Computed values

crystal  space group  system  functional  result
GaCuSiO4  Cc, monoclinic  +3% biaxial strain parallel to (001)  PBE  mean atomic volume 12.3 Å^3/atom
NaAgO  P-42m  -  PBE  heat of formation -0.62 eV/atom